Computed values

[r2SCAN + harmonic transition-state theory] TiTaN2 (titanium tantalum nitride) [#141], migration of the fluorine interstitial, direction of maximum diffusivity, only weakly anisotropic, in 1 bar HF + 1 bar H2, extrapolated from the dilute limit ignoring compound formation (remark: not checked against measurements; the real crystal is probably full of vacancies, unlike this ideal one): log₁₀[Φ/(atoms m⁻¹ s⁻¹)] at 100 °C = -48.8, log₁₀[Φ/(atoms m⁻¹ s⁻¹)] at 400 °C = -19.1, log₁₀[Φ/(atoms m⁻¹ s⁻¹)] at 800 °C = -5.3
[RPBE + harmonic transition-state theory on rescaled r2SCAN geometries and vibrations] AuAl2 [Fm-3m], Br migration by the interstitial mechanism, under 1 bar each of HBr and H2, as if the solution stayed dilute and no compound formed (remark: not checked against measurements; the lowest interstitial has a host atom off its site, which may take a high barrier to reach; in the undisturbed crystal it would dissolve less, bind to vacancies much more strongly and perhaps move faster; the barrier differs much at the rougher settings that chose the path; reaching this path from the most stable site may cost more): log₁₀[Φ/(atoms m⁻¹ s⁻¹)] at 100 °C = -39.4, log₁₀[Φ/(atoms m⁻¹ s⁻¹)] at 400 °C = -14.1, log₁₀[Φ/(atoms m⁻¹ s⁻¹)] at 800 °C = -2.4
[r2SCAN+rVV10 + harmonic transition-state theory on rescaled r2SCAN geometries and vibrations] Ta5N6 [P63/mcm], C migration by the interstitial mechanism, at rest C takes a site of N and pushes that atom out, in the fastest direction, within the (001) plane, under 1 bar each of CH4 and H2, as if the solution stayed dilute and no compound formed (remark: not checked against measurements; the real crystal is probably full of vacancies, unlike this ideal one): log₁₀[Φ/(atoms m⁻¹ s⁻¹)] at 100 °C = -77.7, log₁₀[Φ/(atoms m⁻¹ s⁻¹)] at 400 °C = -30.4, log₁₀[Φ/(atoms m⁻¹ s⁻¹)] at 800 °C = -8.2
[r2SCAN + harmonic transition-state theory] TaN (tantalum nitride) [#187], migration of the sulfur interstitial, stable site: S in place of N, N pushed out, fastest path inside the (001) plane, 1 bar partial pressure of S2, dilute, no compound forming (remark: not checked against measurements; the small cell strains the interstitial, raising its energy; the small cell strains the saddle, raising its energy; a lower path may have been missed): log₁₀[Φ/(atoms m⁻¹ s⁻¹)] at 100 °C = -133.1, log₁₀[Φ/(atoms m⁻¹ s⁻¹)] at 400 °C = -66.1, log₁₀[Φ/(atoms m⁻¹ s⁻¹)] at 800 °C = -35.1
[r2SCAN+rVV10 + harmonic transition-state theory on rescaled r2SCAN geometries and vibrations] RhSi (rhodium silicide) [#62], migration of the bromine interstitial, Br on the Si site with that atom kicked out in the ground state, along the fastest diffusion direction, [010], HBr and H2 at 1 bar each, assuming a dilute solution and no compound formation (remark: not checked against measurements; the lowest interstitial has a host atom off its site, which may take a high barrier to reach; the small cell strains the interstitial, raising its energy; the small cell strains the saddle, raising its energy; a lower path may have been missed): log₁₀[Φ/(atoms m⁻¹ s⁻¹)] at 100 °C = -94.6, log₁₀[Φ/(atoms m⁻¹ s⁻¹)] at 400 °C = -44.8, log₁₀[Φ/(atoms m⁻¹ s⁻¹)] at 800 °C = -21.7
[PBEsol + harmonic transition-state theory on rescaled r2SCAN geometries and vibrations] Ta4N5 (tantalum nitride) [#87], migration of the boron interstitial, along the [001] axis of most rapid transport, exposed to B2H6 and H2 at 1 bar each, treated as a dilute solid solution with no compound precipitation (remark: not checked against measurements; one hop wasn't confirmed by a DFT saddle, so a barrier may be higher; a lower path may have been missed): log₁₀[Φ/(atoms m⁻¹ s⁻¹)] at 100 °C = -47.3, log₁₀[Φ/(atoms m⁻¹ s⁻¹)] at 400 °C = -13.8, log₁₀[Φ/(atoms m⁻¹ s⁻¹)] at 800 °C = 1.8
[r2SCAN+rVV10 + harmonic transition-state theory on rescaled r2SCAN geometries and vibrations] Ta2AlC (tantalum aluminum carbide) [#194], migration of the nitrogen interstitial, fastest diffusion direction, in the (001) plane, p(NH3) = p(H2) = 1 bar, assuming a dilute solution and no compound formation (remark: not checked against measurements; one saddle of the network is mostly a move of host atoms, with an assumed prefactor; beyond the dilute limit, so only a formal value): log₁₀[Φ/(atoms m⁻¹ s⁻¹)] at 100 °C = 0.2, log₁₀[Φ/(atoms m⁻¹ s⁻¹)] at 400 °C = 10.6, log₁₀[Φ/(atoms m⁻¹ s⁻¹)] at 800 °C = 15.6
[r2SCAN + harmonic transition-state theory] MoP [P-6m2], O migration by the interstitial mechanism, in the fastest direction, nearly isotropic, under 1 bar each of H2O and H2, as if the solution stayed dilute and no compound formed (remark: not checked against measurements): log₁₀[Φ/(atoms m⁻¹ s⁻¹)] at 100 °C = -45.3, log₁₀[Φ/(atoms m⁻¹ s⁻¹)] at 400 °C = -15.8, log₁₀[Φ/(atoms m⁻¹ s⁻¹)] at 800 °C = -2.0
[RPBE + harmonic transition-state theory on rescaled r2SCAN geometries and vibrations] VSi2 (vanadium silicide) [#180], migration of the nitrogen interstitial, fastest diffusion direction, in the (001) plane, p(NH3) = p(H2) = 1 bar, assuming a dilute solution and no compound formation (remark: not checked against measurements): log₁₀[Φ/(atoms m⁻¹ s⁻¹)] at 100 °C = -20.3, log₁₀[Φ/(atoms m⁻¹ s⁻¹)] at 400 °C = -1.0, log₁₀[Φ/(atoms m⁻¹ s⁻¹)] at 800 °C = 8.2
[PBEsol + harmonic transition-state theory on rescaled RPBE geometries and vibrations] Co [#225], migration of the sulfur interstitial, ferromagnetic host exposed to S2 at 1 bar, treated as a dilute solid solution with no compound phases (remark: not checked against measurements): log₁₀[Φ/(atoms m⁻¹ s⁻¹)] at 100 °C = -10.6, log₁₀[Φ/(atoms m⁻¹ s⁻¹)] at 400 °C = 2.2, log₁₀[Φ/(atoms m⁻¹ s⁻¹)] at 800 °C = 8.2
[r2SCAN+rVV10 + harmonic transition-state theory on rescaled r2SCAN geometries and vibrations] IrO2 (iridium oxide) [#136], migration of the nitrogen interstitial, lowest-energy state has N occupying an O site with that O displaced, partial pressures of NH3 and H2 both 1 bar, assuming dilute solution and no compound (remark: not checked against measurements): log₁₀[Φ/(atoms m⁻¹ s⁻¹)] at 100 °C = -69.7, log₁₀[Φ/(atoms m⁻¹ s⁻¹)] at 400 °C = -27.9, log₁₀[Φ/(atoms m⁻¹ s⁻¹)] at 800 °C = -8.3
[r2SCAN+rVV10 + harmonic transition-state theory on rescaled r2SCAN geometries and vibrations] WN (tungsten nitride) [#221], migration of the oxygen interstitial, O_N at rest (N ejected), p(O2) = 1 bar, infinite dilution, compound formation suppressed (remark: not checked against measurements; the lowest interstitial has a host atom off its site, which may take a high barrier to reach; in the undisturbed crystal it would dissolve less, bind to vacancies much more strongly and perhaps move faster; one hop wasn't confirmed by a DFT saddle, so a barrier may be higher; a lower path may have been missed; reaching this path from the most stable site may cost more; beyond the dilute limit, so only a formal value): log₁₀[Φ/(atoms m⁻¹ s⁻¹)] at 100 °C = -30.9, log₁₀[Φ/(atoms m⁻¹ s⁻¹)] at 400 °C = -9.2, log₁₀[Φ/(atoms m⁻¹ s⁻¹)] at 800 °C = 0.9
[r2SCAN + harmonic transition-state theory] ZrSi2 (zirconium silicide) [#63], migration of the oxygen interstitial, along the [100] axis of most rapid transport, exposed to H2O and H2 at 1 bar each, treated as a dilute solid solution with no compound precipitation (remark: not checked against measurements; an unconverged hop may be higher): log₁₀[Φ/(atoms m⁻¹ s⁻¹)] at 100 °C = -1.7, log₁₀[Φ/(atoms m⁻¹ s⁻¹)] at 400 °C = 8.1, log₁₀[Φ/(atoms m⁻¹ s⁻¹)] at 800 °C = 12.8
[PBEsol + harmonic transition-state theory on rescaled r2SCAN geometries and vibrations] Ta [#136], migration of the helium interstitial, in the fastest direction, nearly isotropic, under 1 bar of He, as if the solution stayed dilute and no compound formed (remark: not checked against measurements): log₁₀[Φ/(atoms m⁻¹ s⁻¹)] at 100 °C = -31.8, log₁₀[Φ/(atoms m⁻¹ s⁻¹)] at 400 °C = -10.5, log₁₀[Φ/(atoms m⁻¹ s⁻¹)] at 800 °C = -0.6
[r2SCAN + harmonic transition-state theory] V2AlC (vanadium aluminum carbide) [#194], migration of the oxygen interstitial, fastest diffusion direction, in the (001) plane, p(H2O) = p(H2) = 1 bar, assuming a dilute solution and no compound formation (remark: not checked against measurements; one saddle of the network is mostly a move of host atoms, with an assumed prefactor; beyond the dilute limit, so only a formal value): log₁₀[Φ/(atoms m⁻¹ s⁻¹)] at 100 °C = 5.1, log₁₀[Φ/(atoms m⁻¹ s⁻¹)] at 400 °C = 11.8, log₁₀[Φ/(atoms m⁻¹ s⁻¹)] at 800 °C = 15.1
[PBEsol + harmonic transition-state theory on rescaled r2SCAN geometries and vibrations] Nb2N (niobium nitride) [#162], migration of the fluorine interstitial, direction of highest diffusivity, in the (001) plane, exposed to F2 at 1 bar, treated as a dilute solid solution with no compound precipitation (remark: not checked against measurements; one hop wasn't confirmed by a DFT saddle, so a barrier may be higher): log₁₀[Φ/(atoms m⁻¹ s⁻¹)] at 400 °C = 15.8, log₁₀[Φ/(atoms m⁻¹ s⁻¹)] at 800 °C = 16.5